Relaxed structures from a DFT study of these cases:
- an O vacancy with added 2 H near the interface of amorphous HfO2 on amorphous SiO2
- an O vacancy near the interface of amorphous HfO2 on amorphous SiO2

They can include metastable forms and reference structures, such as a clean host or a free molecule. Learned potentials proposed many of the starting structures, and made any amorphous part.

A periodic cell (H2Hf40O149Si35, charge +2), relaxed in r2SCAN:
226
Lattice="11 0 0 0 11 0 0 0 24.3671" pbc="T T T"
O 7.078 3.757 0.089
Hf 8.071 7.419 0.1
Si 8.021 2.431 0.182
Hf 3.334 10.787 0.243
O 1.225 3.313 0.563
O 0.855 8.743 0.558
O 7.055 1.315 0.942
Hf 4.38 7.642 0.89
O 9.332 2.867 1.088
Hf 10.659 4.653 1.133
O 6.288 8.063 1.212
O 1.643 0.306 1.288
O 9.11 8.785 1.341
Hf 10.834 10.395 1.311
Hf 7.292 10.138 1.44
O 8.759 5.96 1.539
O 4.03 0.918 1.889
O 3.455 9.325 1.915
O 9.06 0.193 1.969
Hf 2.275 2.142 2.048
O 0.698 5.933 2.274
O 4.223 3.425 2.499
O 3.486 6.752 2.474
Hf 5.694 1.996 2.691
O 0.205 1.529 2.961
O 7.401 3.071 2.993
O 0.223 9.166 2.987
O 5.887 10.812 2.951
Hf 9.257 1.931 3.078
O 9.845 4.178 3.244
Hf 7.931 5.03 3.181
Hf 1.689 7.705 3.2
O 7.603 9.124 3.23
Hf 9.384 8.253 3.309
O 1.615 3.549 3.384
Hf 3.803 10.514 3.524
Hf 4.027 5.124 3.636
O 6.006 5.531 3.66
O 2.575 1.034 3.918
O 8.149 0.644 4.337
Hf 0.444 5.045 4.282
O 8.38 6.68 4.365
O 10.951 7.153 4.391
O 2.821 8.806 4.489
O 5.293 1.728 4.617
O 2.231 6.041 4.595
Hf 6.785 10.03 4.803
Hf 1.115 1.994 4.941
O 9.973 2.295 5.189
O 3.884 3.935 5.306
O 9.233 9.146 5.254
O 4.785 10.191 5.293
O 7.66 4.412 5.477
O 6.2 8.17 5.505
O 0.33 0.131 5.616
O 4.503 6.303 5.595
Hf 6.561 6.208 5.717
O 1.261 3.89 5.794
Hf 9.224 0.268 5.977
O 10.213 5.339 6.006
Hf 4.135 8.331 6.129
Hf 9.81 7.34 6.163
Hf 4.418 2.305 6.3
Hf 9.175 3.696 6.507
O 2.451 1.655 6.596
Hf 2.737 5.178 6.578
H 4.922 10.843 6.604
O 8.084 6.794 7.072
O 0.428 8.069 7.126
O 8.445 1.781 7.246
Hf 0.853 10.097 7.185
O 2.792 9.709 7.339
O 4.893 0.444 7.413
O 3.135 7.026 7.459
O 5.883 2.803 7.637
O 9.821 10.397 7.758
O 3.435 3.711 7.918
O 5.061 8.755 7.925
O 0.022 2.998 8
O 1.238 5.499 8.016
H 8.917 1.71 8.129
O 5.85 5.753 8.061
Hf 6.702 1.014 8.385
O 8.82 4.226 8.438
Hf 1.856 2.225 8.502
O 0.988 0.408 8.713
Hf 1.624 7.393 8.787
Hf 7.82 6.031 8.952
Hf 3.941 10.246 9.02
Hf 10.838 4.594 9.241
Hf 5.102 4.016 9.272
O 9.809 6.456 9.29
Hf 4.913 7.33 9.333
O 3.457 1.266 9.428
O 8.482 1.189 9.6
O 0.408 8.926 9.62
O 6.048 10.473 9.612
O 3.149 8.437 9.676
O 6.941 7.596 9.794
Hf 10.168 10.702 9.755
O 3.838 5.739 9.928
O 6.013 2.202 10.078
O 6.889 4.633 10.196
O 1.406 3.497 10.255
O 1.089 6.248 10.505
Hf 7.989 2.951 10.649
O 9.049 9.229 10.662
O 9.857 3.704 10.9
Hf 10.409 7.627 10.948
O 3.998 3.599 11.016
Hf 7.049 9.327 11.04
O 10.812 0.899 11.118
O 5.109 8.314 11.258
O 3.817 10.536 11.254
Hf 4.172 1.626 11.405
Hf 2.595 5.04 11.476
Hf 0.286 2.594 11.911
O 8.983 6.611 11.944
O 7.381 10.93 12.098
Si 4.166 9.265 12.206
O 2.36 1.852 12.325
O 7.834 2.467 12.492
O 0.366 7.934 12.599
O 5.425 1.522 12.884
Si 6.998 1.178 13.049
O 1.049 4.338 12.954
O 3.496 5.886 12.995
O 7.283 8.214 12.985
O 2.952 8.642 13.053
O 5.255 9.737 13.346
Si 8.411 7.054 13.37
O 0.328 1.878 13.771
Si 1.858 1.399 13.851
O 2.012 10.828 13.98
O 9.663 4.177 14.236
O 7.716 5.873 14.208
Si 0.079 7.634 14.157
Si 6.167 8.668 14.156
O 9.473 7.814 14.335
Si 0.258 4.579 14.416
Si 4.332 6.031 14.373
O 5.356 7.31 14.377
Si 2.343 9.332 14.412
O 7.432 0.878 14.564
O 5.089 4.61 14.591
O 0.461 6.156 14.631
O 2.816 2.16 14.874
O 1.002 8.655 14.985
Si 8.426 4.749 15.154
O 7.038 9.372 15.313
O 3.457 9.313 15.577
O 7.243 3.791 15.739
O 3.482 6.294 15.741
O 0.728 3.882 15.785
Si 7.657 10.845 15.766
Si 5.625 3.912 15.966
O 4.96 2.46 16.262
O 9.202 10.914 16.265
Si 3.411 2.011 16.376
O 9.177 5.418 16.414
O 0.307 1.453 16.837
O 3.106 0.523 16.893
O 6.804 0.298 17.047
Si 0.906 2.963 17.102
Si 3.38 9.956 17.065
O 5.098 4.84 17.205
Si 4.226 6.222 17.195
O 2.509 2.941 17.35
O 5.336 7.381 17.419
Si 10.013 0.676 17.457
O 4.761 9.857 17.816
Si 8.955 5.731 17.979
O 2.358 9.092 17.965
O 9.159 1.831 18.247
O 7.636 6.578 18.17
Si 6.183 10.403 18.221
O 3.125 6.505 18.348
O 0.171 3.503 18.447
O 10.215 6.575 18.51
O 7.051 9.071 18.538
Si 6.467 7.557 18.567
O 10.388 10.597 18.608
O 8.726 4.366 18.802
Si 2.613 7.899 19.043
Si 9.71 3.127 19.066
O 6.02 0.31 19.522
O 1.238 7.61 19.77
Si 10.693 7.249 19.886
O 5.929 7.162 20.05
Si 9.919 10.222 20.115
O 3.657 8.409 20.193
O 9.892 8.615 20.248
O 8.455 10.799 20.48
Si 7.056 0.564 20.708
O 9.727 2.89 20.686
O 7.246 2.151 20.817
O 10.5 6.181 21.102
Si 4.75 7.597 21.07
O 10.964 10.909 21.158
Si 8.411 2.901 21.636
O 3.978 6.323 21.707
O 7.873 4.374 22.02
O 6.349 0.046 22.06
O 5.43 8.546 22.231
Si 0.475 0.363 22.607
O 1.047 1.899 22.593
Si 10.702 6.614 22.645
O 1.085 7.522 22.622
O 5.247 4.26 22.666
O 2.637 4.155 22.791
Si 3.925 5.183 22.868
Si 6.147 9.778 22.998
O 1.776 10.317 22.963
O 8.586 2.095 23.058
Si 6.732 4.674 23.137
O 9.476 7.507 23.137
Si 2.009 2.845 23.508
Si 1.639 8.704 23.533
O 6.813 6.21 23.55
O 10.792 5.375 23.705
O 10.479 0.063 23.82
O 7.53 9.392 23.77
O 3.232 8.658 23.863
O 3.119 1.847 24.162
O 3.986 5.96 24.286
O 5.297 10.293 24.312

A periodic cell (H2Hf40O149Si35, charge +2), relaxed in r2SCAN:
226
Lattice="11 0 0 0 11 0 0 0 24.3671" pbc="T T T"
O 7.21 3.822 0.114
Hf 8.068 7.503 0.11
Si 8.09 2.45 0.169
Hf 3.385 10.753 0.215
O 1.418 3.239 0.522
O 0.945 8.753 0.694
O 7.095 1.352 0.912
Hf 4.392 7.61 0.899
O 9.437 2.831 1.059
Hf 10.921 4.477 1.157
O 6.273 8.135 1.172
O 1.726 0.312 1.285
O 9.143 8.928 1.267
Hf 7.3 10.187 1.416
Hf 10.857 10.467 1.45
O 4.085 0.914 1.884
O 8.643 6.378 1.85
O 3.556 9.323 1.895
O 9.031 0.241 2.09
Hf 2.351 2.1 2.09
O 0.748 5.917 2.246
O 4.198 3.404 2.516
O 3.477 6.743 2.483
Hf 5.711 2.006 2.68
O 0.212 1.38 2.931
O 7.422 3.097 2.951
O 0.147 9.117 3.025
O 5.923 10.806 2.971
Hf 9.291 2.003 3.058
O 9.841 4.213 3.137
Hf 1.63 7.668 3.181
Hf 9.323 8.081 3.15
O 7.627 9.091 3.16
O 1.486 3.5 3.306
Hf 7.903 5.073 3.271
Hf 3.856 10.473 3.51
Hf 4.009 5.133 3.657
O 5.976 5.501 3.694
O 2.636 1.034 3.947
Hf 0.392 4.995 4.322
O 10.882 7.078 4.343
O 7.94 0.823 4.358
O 2.826 8.786 4.447
O 8.313 6.66 4.495
O 5.418 1.809 4.646
O 2.175 6.011 4.591
H 7.25 1.405 4.757
Hf 6.822 9.808 4.818
Hf 1.101 1.916 4.957
O 9.977 2.298 5.121
O 9.094 9.106 5.232
O 3.82 3.891 5.278
O 4.832 10.152 5.284
O 7.64 4.353 5.512
O 6.142 8.053 5.53
O 4.444 6.241 5.605
O 0.28 0.095 5.652
O 1.256 3.833 5.768
Hf 6.523 6.096 5.848
O 10.146 5.262 6.009
Hf 9.152 0.209 6.064
Hf 9.738 7.299 6.112
Hf 4.09 8.304 6.114
Hf 4.401 2.302 6.306
O 2.428 1.63 6.603
Hf 9.132 3.547 6.607
Hf 2.703 5.156 6.572
H 4.992 10.838 6.598
O 8.23 1.707 7.044
O 8.059 6.774 7.123
O 0.389 8.037 7.072
Hf 0.802 10.052 7.235
O 2.756 9.722 7.331
O 4.933 0.459 7.386
O 3.11 7.019 7.448
O 5.837 2.857 7.637
O 9.727 10.352 7.76
O 3.402 3.704 7.906
O 5.039 8.749 7.897
O 10.975 3.02 7.965
O 1.21 5.492 8.002
O 5.842 5.751 8.037
Hf 6.76 1.094 8.372
Hf 1.817 2.22 8.493
O 8.766 4.191 8.509
O 0.874 0.449 8.7
Hf 1.601 7.393 8.763
Hf 7.818 6.041 9
Hf 3.963 10.257 8.995
Hf 10.817 4.598 9.24
Hf 5.077 4.027 9.273
O 9.801 6.452 9.297
Hf 4.889 7.345 9.33
O 3.414 1.254 9.404
O 0.386 8.944 9.535
O 8.442 1.202 9.63
O 6.051 10.481 9.585
O 3.137 8.45 9.653
Hf 10.067 10.805 9.75
O 6.915 7.611 9.787
O 3.826 5.746 9.915
O 5.992 2.22 10.06
O 1.381 3.495 10.235
O 6.839 4.659 10.22
O 1.087 6.266 10.491
Hf 7.989 2.984 10.626
O 9.037 9.262 10.64
O 9.858 3.719 10.919
Hf 10.408 7.678 10.914
O 3.965 3.602 11.005
Hf 7.03 9.354 11.013
O 10.798 0.892 11.155
O 3.819 10.546 11.241
O 5.092 8.325 11.25
Hf 4.173 1.629 11.388
Hf 2.581 5.055 11.473
Hf 0.282 2.597 11.917
O 8.98 6.641 11.904
O 7.369 10.933 12.099
Si 4.158 9.28 12.203
O 2.36 1.855 12.317
O 7.83 2.478 12.468
O 0.363 7.958 12.57
O 5.423 1.535 12.871
O 1.054 4.348 12.944
Si 7.001 1.193 13.037
O 3.495 5.896 12.987
O 7.273 8.221 12.962
O 2.947 8.656 13.054
Si 8.409 7.07 13.338
O 5.246 9.748 13.345
Si 1.871 1.413 13.85
O 0.341 1.895 13.78
O 2.028 10.845 13.993
Si 0.078 7.65 14.128
Si 6.17 8.678 14.139
O 9.669 4.191 14.236
O 7.728 5.886 14.186
O 9.473 7.829 14.302
Si 0.263 4.593 14.407
Si 4.333 6.044 14.366
O 5.358 7.322 14.37
Si 2.343 9.344 14.416
O 7.455 0.894 14.549
O 5.092 4.625 14.588
O 0.465 6.173 14.605
O 2.833 2.179 14.867
O 0.991 8.671 14.967
Si 8.435 4.776 15.151
O 7.05 9.382 15.29
O 3.443 9.309 15.595
O 7.25 3.824 15.743
O 3.485 6.309 15.736
O 0.738 3.893 15.774
Si 7.662 10.855 15.751
Si 5.631 3.934 15.965
O 4.968 2.481 16.265
O 9.196 10.908 16.29
Si 3.42 2.024 16.371
O 9.191 5.451 16.41
O 0.307 1.454 16.841
O 3.115 0.534 16.885
O 6.775 0.31 17.007
Si 0.907 2.969 17.089
Si 3.372 9.966 17.078
O 5.1 4.861 17.204
Si 4.229 6.243 17.19
O 2.51 2.947 17.344
O 5.344 7.398 17.413
Si 10.02 0.671 17.475
O 4.75 9.868 17.839
Si 8.966 5.743 17.981
O 2.35 9.111 17.989
O 7.662 6.614 18.161
Si 6.178 10.429 18.202
O 9.161 1.829 18.253
O 3.125 6.527 18.341
O 0.165 3.522 18.423
O 7.055 9.102 18.521
O 10.23 6.549 18.562
Si 6.482 7.584 18.554
O 10.409 10.606 18.641
O 8.712 4.365 18.779
Si 9.712 3.138 19.049
Si 2.614 7.91 19.058
O 6.039 0.366 19.485
O 1.248 7.616 19.809
Si 10.707 7.234 19.934
O 5.954 7.185 20.039
Si 9.919 10.21 20.14
O 3.666 8.403 20.206
O 9.891 8.599 20.272
O 8.452 10.799 20.466
Si 7.069 0.596 20.68
O 9.759 2.914 20.669
O 7.279 2.18 20.805
Si 4.777 7.602 21.068
O 10.549 6.163 21.158
O 10.927 10.873 21.234
Si 8.447 2.925 21.622
O 4.045 6.304 21.709
O 6.346 0.072 22.02
O 7.929 4.404 22.016
O 5.449 8.566 22.22
O 1.089 1.846 22.596
Si 0.474 0.324 22.671
O 2.727 4.096 22.734
O 5.33 4.253 22.698
Si 10.741 6.543 22.717
O 1.122 7.446 22.754
Si 3.989 5.158 22.862
O 8.625 2.111 23.039
Si 6.168 9.81 22.966
O 1.757 10.254 23.006
Si 6.809 4.705 23.153
O 9.525 7.438 23.209
Si 2.15 2.753 23.431
O 6.854 6.237 23.576
Si 1.655 8.666 23.629
O 7.559 9.425 23.722
O 10.81 5.282 23.768
O 10.511 0.085 23.927
O 3.271 8.63 23.869
O 3.269 1.74 24.007
O 3.998 5.918 24.288
O 5.352 10.349 24.287

A periodic cell (H2Hf40O149Si35, charge +2), relaxed in r2SCAN:
226
Lattice="11 0 0 0 11 0 0 0 24.3671" pbc="T T T"
O 7.075 3.706 0.08
Hf 8.075 7.393 0.123
Si 8.03 2.389 0.152
Hf 3.344 10.751 0.217
O 1.239 3.282 0.577
O 0.837 8.725 0.571
O 7.082 1.268 0.924
Hf 4.383 7.601 0.888
O 9.359 2.814 1.047
Hf 10.668 4.644 1.107
O 6.291 8.049 1.238
O 1.685 0.242 1.309
O 9.092 8.765 1.376
Hf 10.85 10.385 1.38
O 8.768 5.923 1.545
Hf 7.28 10.095 1.468
O 4.035 0.883 1.877
O 3.474 9.264 1.879
O 9.05 0.152 2.089
Hf 2.278 2.09 2.057
O 0.741 5.852 2.256
O 4.21 3.377 2.512
O 3.512 6.697 2.48
Hf 5.691 1.968 2.645
O 0.223 1.396 2.931
O 7.415 3.053 2.945
Hf 9.316 1.964 3.012
O 0.239 9.107 3.006
O 5.873 10.786 2.95
O 9.864 4.129 3.191
Hf 7.944 5.006 3.21
Hf 1.684 7.611 3.191
O 7.606 9.132 3.284
O 1.573 3.433 3.417
Hf 9.385 8.238 3.351
Hf 3.784 10.433 3.494
Hf 4.051 5.078 3.674
O 6.027 5.485 3.687
O 2.618 0.995 3.952
Hf 0.446 4.934 4.303
O 7.956 0.809 4.354
O 8.393 6.651 4.384
O 10.951 7.048 4.353
O 2.807 8.729 4.464
O 5.502 1.77 4.636
O 2.225 5.952 4.586
H 7.24 1.414 4.69
Hf 6.693 9.922 4.859
Hf 1.136 1.898 4.995
O 9.98 2.244 5.135
O 3.9 3.859 5.325
O 9.297 9.1 5.27
O 4.731 10.164 5.252
O 7.688 4.372 5.506
O 6.177 8.099 5.524
O 4.495 6.253 5.587
O 0.27 0.084 5.787
O 1.295 3.808 5.82
Hf 6.556 6.12 5.778
Hf 9.17 0.263 5.994
O 10.204 5.214 6.007
Hf 9.847 7.205 6.131
Hf 4.124 8.328 6.115
Hf 4.474 2.179 6.315
O 2.449 1.601 6.625
Hf 9.14 3.534 6.618
Hf 2.758 5.125 6.572
O 8.293 1.683 7.083
O 8.1 6.803 7.076
O 0.424 7.987 7.112
Hf 0.816 9.988 7.347
O 3.127 7.018 7.411
O 2.739 9.736 7.369
O 4.967 0.548 7.539
O 5.905 2.925 7.585
H 8.81 9.532 7.809
O 9.525 10.192 7.82
O 3.414 3.665 7.942
O 5.074 8.747 7.891
O 10.958 3.058 7.974
O 1.267 5.469 8.036
O 5.869 5.782 8.027
Hf 6.73 1.11 8.359
Hf 1.812 2.251 8.469
O 8.767 4.215 8.506
O 0.64 0.529 8.648
Hf 1.691 7.37 8.794
Hf 7.827 6.059 8.962
Hf 4.059 10.314 8.951
Hf 5.096 4.051 9.229
Hf 10.826 4.621 9.246
O 9.819 6.481 9.271
Hf 4.934 7.371 9.342
O 3.249 1.211 9.471
O 0.448 8.969 9.486
O 6.141 10.473 9.603
O 8.483 1.262 9.679
O 3.203 8.464 9.652
O 6.975 7.648 9.771
O 3.818 5.778 9.882
Hf 10.051 10.945 9.873
O 5.978 2.237 10.027
O 6.841 4.701 10.218
O 1.372 3.512 10.255
O 1.102 6.285 10.512
Hf 7.97 3.032 10.649
O 9.073 9.3 10.624
O 9.852 3.733 10.932
Hf 10.441 7.717 10.884
O 3.983 3.625 10.976
Hf 7.068 9.362 11.047
O 3.915 10.559 11.226
O 10.837 0.871 11.315
O 5.145 8.311 11.271
Hf 4.143 1.65 11.386
Hf 2.613 5.072 11.463
O 9.017 6.682 11.883
Hf 0.288 2.658 11.953
O 7.423 10.954 12.125
Si 4.206 9.29 12.193
O 2.364 1.896 12.341
O 7.8 2.513 12.487
O 0.364 8.01 12.557
O 5.413 1.532 12.851
Si 6.991 1.208 13.048
O 1.093 4.373 12.957
O 3.535 5.92 12.972
O 7.306 8.233 12.983
O 2.964 8.7 13.025
Si 8.442 7.075 13.326
O 5.285 9.751 13.348
O 0.359 1.97 13.825
Si 1.877 1.451 13.874
O 2.006 10.878 13.982
O 7.754 5.869 14.136
Si 0.097 7.675 14.114
O 9.709 4.197 14.227
Si 6.201 8.689 14.16
O 9.492 7.825 14.309
Si 0.298 4.616 14.423
Si 4.361 6.054 14.36
O 5.392 7.329 14.39
Si 2.351 9.378 14.387
O 7.405 0.924 14.576
O 5.108 4.627 14.579
O 0.497 6.2 14.586
O 2.856 2.197 14.887
O 1.012 8.693 14.952
Si 8.454 4.773 15.122
O 7.07 9.407 15.312
O 3.459 9.348 15.554
O 7.269 3.825 15.72
O 3.498 6.311 15.722
O 0.768 3.953 15.809
Si 7.682 10.884 15.765
Si 5.651 3.934 15.954
O 9.238 10.963 16.238
O 4.995 2.48 16.27
Si 3.442 2.038 16.39
O 9.193 5.465 16.377
O 0.338 1.499 16.835
O 3.119 0.551 16.902
Si 3.396 9.981 17.047
O 6.868 0.312 17.081
Si 0.939 3.007 17.112
O 5.115 4.863 17.19
Si 4.228 6.235 17.183
Si 10.039 0.719 17.445
O 2.542 2.974 17.362
O 5.326 7.398 17.433
O 4.798 9.877 17.75
Si 8.97 5.769 17.945
O 2.39 9.11 17.957
O 7.644 6.603 18.132
O 9.176 1.875 18.218
Si 6.2 10.413 18.224
O 3.111 6.507 18.324
O 0.196 3.537 18.456
O 10.228 6.613 18.48
Si 6.469 7.558 18.571
O 7.045 9.075 18.571
O 10.409 10.649 18.61
O 8.746 4.404 18.77
Si 9.723 3.164 19.048
Si 2.626 7.906 19.029
O 5.989 0.31 19.528
O 1.246 7.641 19.76
Si 10.7 7.277 19.865
O 5.945 7.128 20.051
Si 9.914 10.248 20.105
O 3.684 8.394 20.175
O 9.891 8.639 20.221
O 8.443 10.822 20.436
Si 7.042 0.568 20.702
O 9.713 2.913 20.665
O 7.225 2.157 20.812
O 10.495 6.199 21.072
Si 4.762 7.572 21.065
O 10.919 10.909 21.203
Si 8.401 2.905 21.617
O 3.979 6.301 21.697
O 7.867 4.373 22.027
O 6.37 0.023 22.062
O 5.444 8.521 22.227
Si 0.445 0.353 22.649
O 1.021 1.886 22.611
Si 10.692 6.601 22.625
O 1.065 7.519 22.618
O 5.242 4.241 22.666
O 2.633 4.123 22.781
Si 3.915 5.16 22.858
O 8.593 2.076 23.025
Si 6.165 9.752 22.997
O 1.75 10.301 22.979
Si 6.724 4.653 23.15
O 9.456 7.47 23.137
Si 2.007 2.819 23.512
Si 1.622 8.686 23.547
O 6.795 6.179 23.601
O 10.801 5.352 23.671
O 3.222 8.628 23.85
O 7.537 9.361 23.782
O 10.476 0.07 23.892
O 3.117 1.808 24.144
O 3.96 5.931 24.275
O 5.305 10.265 24.305

A periodic cell (H2Hf40O149Si35, charge +4), relaxed in HSE06:
226
Lattice="11 0 0 0 11 0 0 0 24.3671" pbc="T T T"
Si 8.169 2.401 0.28
Hf 3.337 10.651 0.312
O 1.267 3.035 0.432
O 7.257 3.821 0.362
O 1.075 8.555 0.678
Hf 4.484 7.489 0.84
O 7.178 1.26 0.929
O 9.167 8.808 1.08
O 9.465 2.835 1.192
O 6.341 8.153 1.159
Hf 0.05 4.452 1.291
Hf 10.834 10.209 1.252
O 1.599 0.216 1.421
O 8.695 6.224 1.404
Hf 7.405 10.097 1.38
O 4.032 0.767 1.958
O 3.464 9.179 1.971
O 9.236 0.199 2.053
Hf 2.296 2.091 2.071
O 4.147 3.188 2.434
O 0.271 6.298 2.415
O 3.46 6.645 2.379
Hf 7.757 4.851 2.583
Hf 5.708 1.856 2.718
O 1.702 4.127 2.701
Hf 9.445 7.641 2.828
Hf 1.778 7.78 2.948
O 0.101 8.97 2.944
O 6.03 10.706 2.885
O 7.476 2.866 3.049
O 7.892 8.944 3.135
O 0.365 1.891 3.156
Hf 9.319 1.875 3.198
O 9.766 4.247 3.163
O 5.854 5.135 3.367
Hf 3.707 4.902 3.466
Hf 3.786 10.46 3.58
O 8.054 6.316 3.936
O 2.593 1.062 4.029
Hf 0.15 5.211 4.378
O 2.766 8.805 4.442
O 8.176 0.453 4.468
O 1.996 6.117 4.53
O 5.34 1.749 4.633
O 10.408 7.182 4.643
Hf 6.943 9.773 4.609
Hf 1.069 1.827 5.141
O 3.724 3.826 5.231
Hf 6.49 6.03 5.244
O 4.907 10.058 5.153
O 9.934 2.16 5.3
H 6.956 3.32 5.3
O 6.113 7.983 5.269
O 4.41 6.193 5.357
O 1.149 3.847 5.517
O 7.43 4.081 5.663
O 0.289 0.031 5.874
Hf 4.109 8.255 5.937
O 8.582 9.212 5.879
Hf 9.272 0.186 6.15
O 9.961 5.228 6.139
Hf 4.382 2.215 6.354
Hf 9.638 7.351 6.444
Hf 2.667 5.166 6.451
O 2.409 1.678 6.726
Hf 9.167 3.449 6.769
O 7.773 6.558 6.897
O 8.125 1.577 7.115
O 0.408 8.019 7.143
O 3.11 7.029 7.284
O 2.811 9.81 7.336
O 5.062 0.543 7.447
Hf 0.834 9.981 7.558
O 5.756 2.989 7.677
H 6.128 8.843 7.713
O 5.182 8.69 7.802
O 3.324 3.772 7.909
O 1.204 5.462 7.943
O 9.74 10.37 7.938
O 10.908 3.06 7.962
O 5.602 5.819 8.307
Hf 6.634 1.283 8.529
Hf 1.792 2.303 8.62
O 8.682 4.197 8.599
Hf 1.762 7.274 8.802
O 0.815 0.555 8.871
Hf 7.644 6.043 8.87
Hf 4.046 10.434 8.905
O 9.681 6.582 9.019
Hf 4.944 4.119 9.276
Hf 10.746 4.703 9.252
O 3.4 1.341 9.463
Hf 4.87 7.384 9.514
O 3.276 8.579 9.526
O 0.585 8.852 9.495
O 6.126 10.486 9.523
O 8.412 1.438 9.725
O 6.94 7.727 9.684
Hf 9.924 0.095 9.856
O 3.501 5.963 9.94
O 5.93 2.353 10.139
O 1.288 3.535 10.275
O 6.746 4.791 10.278
O 0.891 6.196 10.431
O 9.097 9.39 10.624
Hf 7.93 3.199 10.739
Hf 10.4 7.739 10.806
O 3.879 3.73 11.034
O 9.825 3.853 10.964
Hf 7.09 9.377 11.035
O 10.774 0.961 11.326
O 5.133 8.384 11.331
O 3.94 10.645 11.255
Hf 4.117 1.732 11.486
Hf 2.479 5.113 11.575
O 8.928 6.718 11.751
O 7.329 0.026 12.016
Hf 0.199 2.695 12.032
Si 4.219 9.397 12.258
O 2.311 1.951 12.386
O 7.816 2.551 12.534
O 0.389 7.849 12.471
O 5.417 1.608 12.907
O 7.288 8.257 12.926
Si 6.992 1.239 13.039
O 1.056 4.403 13.026
O 3.474 5.972 13.013
O 2.971 8.787 13.053
Si 8.416 7.07 13.232
O 5.3 9.807 13.418
Si 1.838 1.492 13.927
O 0.316 1.986 13.88
O 2.02 10.929 14.028
O 7.747 5.867 14.053
Si 0.096 7.646 14.051
O 9.491 7.812 14.178
Si 6.218 8.69 14.152
O 9.693 4.223 14.253
Si 4.341 6.088 14.383
O 5.394 7.342 14.355
Si 2.329 9.423 14.428
O 7.496 0.848 14.5
Si 0.267 4.636 14.511
O 5.064 4.652 14.581
O 0.485 6.217 14.658
O 2.812 2.238 14.939
O 0.951 8.732 14.856
Si 8.413 4.808 15.108
O 7.151 9.342 15.279
O 3.375 9.347 15.646
O 7.233 3.848 15.68
Si 7.705 10.84 15.724
O 3.522 6.371 15.757
O 0.708 3.938 15.882
Si 5.623 3.958 15.952
O 4.963 2.515 16.282
O 9.217 10.953 16.287
Si 3.422 2.058 16.433
O 9.108 5.524 16.371
O 6.749 0.281 16.923
O 3.134 0.566 16.94
O 0.315 1.466 16.915
Si 3.369 9.996 17.136
Si 0.909 2.979 17.177
O 5.13 4.891 17.194
Si 4.275 6.277 17.204
O 2.511 2.969 17.413
O 5.41 7.41 17.425
Si 10.027 0.659 17.512
O 4.756 9.881 17.884
Si 8.967 5.725 17.966
O 2.381 9.139 18.083
Si 6.201 10.45 18.17
O 7.732 6.657 18.258
O 9.186 1.781 18.355
O 3.181 6.554 18.359
O 0.168 3.505 18.516
O 10.288 6.433 18.546
O 7.07 9.134 18.543
Si 6.524 7.608 18.581
O 10.358 10.508 18.608
O 8.692 4.323 18.713
Si 9.699 3.133 19.095
Si 2.634 7.899 19.105
O 6.17 0.466 19.393
O 1.252 7.581 19.805
Si 10.734 7.129 19.919
O 5.979 7.189 20.054
Si 9.915 10.084 20.106
O 9.861 8.471 20.242
O 3.647 8.307 20.326
O 8.498 10.74 20.552
Si 7.106 0.548 20.673
O 9.716 2.981 20.73
O 7.293 2.115 20.959
O 10.65 6.027 21.137
Si 4.8 7.488 21.104
O 0.033 10.685 21.134
Si 8.446 2.915 21.716
O 4.165 6.119 21.717
O 6.226 10.948 21.886
O 7.886 4.363 22.193
O 5.475 8.412 22.306
O 1.174 1.667 22.487
Si 0.546 0.162 22.558
O 2.737 3.943 22.748
Si 10.844 6.403 22.695
O 1.19 7.358 22.692
O 5.318 4.053 22.903
Si 3.989 5.004 22.888
Si 6.09 9.778 22.931
O 1.821 10.124 23.025
O 8.683 2.142 23.149
O 9.563 7.285 23.07
Si 6.759 4.612 23.318
Si 2.104 2.611 23.42
Si 1.76 8.526 23.58
O 6.687 6.15 23.714
O 7.528 9.468 23.656
O 10.537 10.903 23.773
O 10.993 5.277 23.87
O 3.35 8.524 23.89
O 3.179 1.638 24.157
Hf 8.049 7.509 24.199
O 5.274 10.328 24.237
O 3.942 5.817 24.287
